Simulation summary

AMSET without the carriers' screening of phonons (r2SCAN's bands fitted to HSE06's, with spin-orbit coupling) gives PbSnS2 (space group P21/m) (temperature: 600, bands: hse06, carriers: electrons, doping: 19) an n-type Seebeck coefficient S (10¹⁹ cm⁻³, 600 K, AMSET) of -346 μV K⁻¹, an AMSET power factor at 600 K and optimal electron doping of 25.2 μW/(cm K²), a (S²σ)_max along the best-performing axis (n-type, T = 600 K, AMSET) of 45.8 μW/(cm K²), a thermoelectric power factor (PF) anisotropy ratio, best/worst axis, with electron doping optimised for the best axis (AMSET, T = 600 K) of 3.5 and a peak n-type ZT at 600 K with an assumed lattice thermal conductivity of 0.60.
AMSET, without screening, in r2SCAN predicts that ZnSb2 (space group P41212) (temperature: 600, carriers: electrons, doping: 19) has an n-type Seebeck coefficient S (10¹⁹ cm⁻³, 600 K, AMSET) of -478 μV K⁻¹.
AMSET without the carriers' screening of phonons (r2SCAN's bands fitted to HSE06's, with spin-orbit coupling) predicts that Se2S (space group C2) (temperature: 600, bands: hse06, carriers: electrons, doping: 19) has an n-type Seebeck coefficient S (10¹⁹ cm⁻³, 600 K, AMSET) of -399 μV K⁻¹, an AMSET power factor at 600 K and optimal electron doping of 11.5 μW/(cm K²), a (S²σ)_max along the best-performing axis (n-type, T = 600 K, AMSET) of 19.0 μW/(cm K²), a thermoelectric power factor (PF) anisotropy ratio, best/worst axis, with electron doping optimised for the best axis (AMSET, T = 600 K) of 3.5 and a peak n-type ZT at 600 K with an assumed lattice thermal conductivity of 0.54.
AMSET without the carriers' screening of phonons (r2SCAN's bands fitted to HSE06's, with spin-orbit coupling) predicts that O1-NiO2 (space group P-3m1) (temperature: 600, bands: hse06, carriers: electrons, doping: 19) has an n-type Seebeck coefficient S (10¹⁹ cm⁻³, 600 K, AMSET) of -516 μV K⁻¹, an AMSET power factor at 600 K and optimal electron doping of 38.0 μW/(cm K²), a (S²σ)_max along the best-performing axis (n-type, T = 600 K, AMSET) of 46.9 μW/(cm K²), a thermoelectric power factor (PF) anisotropy ratio, best/worst axis, with electron doping optimised for the best axis (AMSET, T = 600 K) of 2.3 and a peak n-type ZT at 600 K with an assumed lattice thermal conductivity of 1.38.
AMSET without the carriers' screening of phonons (r2SCAN's bands fitted to HSE06's, with spin-orbit coupling) predicts that SnCu2RaTe4 (space group P3121) (temperature: 600, bands: hse06, carriers: electrons, doping: 19) has an n-type Seebeck coefficient S (10¹⁹ cm⁻³, 600 K, AMSET) of -401 μV K⁻¹, an AMSET power factor at 600 K and optimal electron doping of 10.7 μW/(cm K²), a (S²σ)_max along the best-performing axis (n-type, T = 600 K, AMSET) of 12.4 μW/(cm K²), a thermoelectric power factor (PF) anisotropy ratio, best/worst axis, with electron doping optimised for the best axis (AMSET, T = 600 K) of 1.7 and a peak n-type ZT at 600 K with an assumed lattice thermal conductivity of 0.52.
AMSET without the carriers' screening of phonons (r2SCAN's bands fitted to HSE06's, with spin-orbit coupling) predicts that Nb2SiTe4 (space group P21/c) (temperature: 600, bands: hse06, carriers: electrons, doping: 19) has an n-type Seebeck coefficient S (10¹⁹ cm⁻³, 600 K, AMSET) of -342 μV K⁻¹, an AMSET power factor at 600 K and optimal electron doping of 47.7 μW/(cm K²), a (S²σ)_max along the best-performing axis (n-type, T = 600 K, AMSET) of 94.8 μW/(cm K²), a thermoelectric power factor (PF) anisotropy ratio, best/worst axis, with electron doping optimised for the best axis (AMSET, T = 600 K) of 33.2 and a peak n-type ZT at 600 K with an assumed lattice thermal conductivity of 1.55.
AMSET without the carriers' screening of phonons (r2SCAN's bands fitted to HSE06's, with spin-orbit coupling) gives Ba3MgTe2S3 (space group P-62m) (temperature: 600, bands: hse06, carriers: electrons, doping: 19) an n-type Seebeck coefficient S (10¹⁹ cm⁻³, 600 K, AMSET) of -430 μV K⁻¹, an AMSET power factor at 600 K and optimal electron doping of 28.4 μW/(cm K²), a (S²σ)_max along the best-performing axis (n-type, T = 600 K, AMSET) of 85.4 μW/(cm K²), a thermoelectric power factor (PF) anisotropy ratio, best/worst axis, with electron doping optimised for the best axis (AMSET, T = 600 K) of 1000 and a peak n-type ZT at 600 K with an assumed lattice thermal conductivity of 1.07.
AMSET without the carriers' screening of phonons (r2SCAN's bands fitted to HSE06's, with spin-orbit coupling) predicts that InTl3Te4 (space group I-42m) (temperature: 600, bands: hse06, carriers: electrons, doping: 19) has an n-type Seebeck coefficient S (10¹⁹ cm⁻³, 600 K, AMSET) of -267 μV K⁻¹, an AMSET power factor at 600 K and optimal electron doping of 13.3 μW/(cm K²), a (S²σ)_max along the best-performing axis (n-type, T = 600 K, AMSET) of 17.5 μW/(cm K²), a thermoelectric power factor (PF) anisotropy ratio, best/worst axis, with electron doping optimised for the best axis (AMSET, T = 600 K) of 1.6 and a peak n-type ZT at 600 K with an assumed lattice thermal conductivity of 0.56.
AMSET without the carriers' screening of phonons (r2SCAN's bands fitted to HSE06's, with spin-orbit coupling) predicts that In2Se3 (space group C2) (temperature: 600, bands: hse06, carriers: electrons, doping: 19) has an n-type Seebeck coefficient S (10¹⁹ cm⁻³, 600 K, AMSET) of -358 μV K⁻¹, an AMSET power factor at 600 K and optimal electron doping of 9.8 μW/(cm K²), a (S²σ)_max along the best-performing axis (n-type, T = 600 K, AMSET) of 12.0 μW/(cm K²), a thermoelectric power factor (PF) anisotropy ratio, best/worst axis, with electron doping optimised for the best axis (AMSET, T = 600 K) of 1.5 and a peak n-type ZT at 600 K with an assumed lattice thermal conductivity of 0.41.
AMSET without the carriers' screening of phonons (r2SCAN's bands fitted to HSE06's, with spin-orbit coupling) gives K2AsP (space group P212121) (temperature: 600, bands: hse06, carriers: electrons, doping: 19) an n-type Seebeck coefficient S (10¹⁹ cm⁻³, 600 K, AMSET) of -355 μV K⁻¹, an AMSET power factor at 600 K and optimal electron doping of 3.5 μW/(cm K²), a (S²σ)_max along the best-performing axis (n-type, T = 600 K, AMSET) of 8.7 μW/(cm K²), a thermoelectric power factor (PF) anisotropy ratio, best/worst axis, with electron doping optimised for the best axis (AMSET, T = 600 K) of 24.5 and a peak n-type ZT at 600 K with an assumed lattice thermal conductivity of 0.18.
AMSET without the carriers' screening of phonons (r2SCAN's bands fitted to HSE06's, with spin-orbit coupling) gives Ga2Ag2Te3Se (space group C2) an n-type Seebeck coefficient S (10¹⁹ cm⁻³, 600 K, AMSET) of -133 μV K⁻¹ and a Fröhlich scattering rate for electrons in the pristine material at 600 K of 29.7 per ps.
AMSET without the carriers' screening of phonons (r2SCAN's bands fitted to HSE06's, with spin-orbit coupling) gives Ir3SnRh4CuBi4Te3Se8 (space group R3) (temperature: 600, bands: hse06, carriers: electrons, doping: 19) an n-type Seebeck coefficient S (10¹⁹ cm⁻³, 600 K, AMSET) of -353 μV K⁻¹, an AMSET power factor at 600 K and optimal electron doping of 36.3 μW/(cm K²), a (S²σ)_max along the best-performing axis (n-type, T = 600 K, AMSET) of 39.1 μW/(cm K²), a thermoelectric power factor (PF) anisotropy ratio, best/worst axis, with electron doping optimised for the best axis (AMSET, T = 600 K) of 1.3 and a peak n-type ZT at 600 K with an assumed lattice thermal conductivity of 0.93.